Simulation summary

Within r2SCAN+rVV10, SnZnBa$_2$S$_5$ [Cmc2$_1$] is found to have a hole mass parallel to the c-axis of 0.74 m₀, an effective mass of holes in the a direction of 1.3 m₀ and a m$_h$* along b of 2.0 m₀.
InAuTe$_2$ [Pbcn] was studied in r2SCAN+rVV10, where its effective mass of holes in the a direction equals 0.41 m₀, its hole mass parallel to the c-axis equals 0.42 m₀ and its m$_h$* along b equals 1.4 m₀.
Within r2SCAN, InY$_3$Na$_4$O$_8$ [R$\bar{3}$m] is found to have a hole effective mass in the ab plane of 4.0 m₀ and a hole mass parallel to the c-axis of 6.6 m₀.
NH$_5$FeP$_3$O$_{10}$ [C2/c] was studied in r2SCAN+U, where its hole effective mass m$_h$* at 2° from [001] equals 3.3 m₀ and its m$_h$* along b equals 7.3 m₀.